Computed values

formula  space group  system  theory  ionization energy [eV]  experiment
ordered Cd0.5Zn0.5O(11-20) surface  R3m  film 5.0 angstroms in thickness  DFT (PBEsol)  5.70  -
Zr2TiSnS5Se3  -  sheet  HSE06 hybrid DFT  6.36  -
fluorite-type strontium fluoride(110) surface  -  film 8.0 angstroms in thickness  DFT (PBEsol)  6.55  SrF2 (Fm-3m): ionisation energy 10.96 eV (printed as work function, counted from valence band top)
wolframite-type scandium tantalate(010) surface  P2/c  film 11.3 angstroms in thickness  B3LYP  8.19  -
1T-hafnium diselenide  -  atomically thin sheet, 5 layers thick  PBE+D3(BJ)  5.43  -
ZnSnCTe(11-20) surface  R3m  film 7.6 angstroms in thickness  WC  4.90  -
YSc5N6  C2/m  (100) surface, 13.8 Å film  DFT (PBE)  3.76  -
6H-zinc sulphide(10-10) surface  P63mc  film 4.4 angstroms in thickness  DFT-LDA  4.85  ZnS (phase not stated): ionisation energy 7.5 eV (photothreshold)